First-principles data

At the DFT (r2SCAN) level, $\mathrm{Si_{Hf}}$–$\mathrm{V_{O}}$ in baddeleyite-type HfO$_2$ (charge -2, on the O site with 3 Hf at 2.04 to 2.14 Å, atom: O with 1 Si at 1.76 Å and 2 Hf at 2.05 to 2.17 Å, 1.8 Å from the defect) shows a ground-state Bader charge of O of -1.47 e and a shift in the QTAIM atomic charge of O from its value in the defect-free crystal of -0.18 e.
At the r²SCAN on r²SCAN+rVV10 geometries level, an O atom (in O2; bonded to O, and to Si of the surface; one of 2 alike) of reacted O2 (inserted into a surface Si-Si bond) on Si$_{0.5}$Ge$_{0.5}$(100)-(2×1):H with one H per dimer atom (coverage = 0.82/nm2) (remark: one random arrangement of the alloy; other products may be lower; less sure, as electrons probably drifted into a level that the hole pulls down) shows a final-state Bader charge of O, including the core-hole charge of -0.56 e and a Bader electrons gained by the adsorbate upon core-hole creation (overestimates the charge transfer) of 0.62.